Simulation summary

Formula & Space group & System & Method & Computed VBM–CBM gap [eV] \\
\hline
Ca$_3$AsClBr$_2$ & P4/mmm & - & TM & 1.73 \\
SbSc$_{2}$Se & P4/mmm & fixed Sc$_{2}$AsSe cell & hybrid DFT (HSE06) & 0.00 \\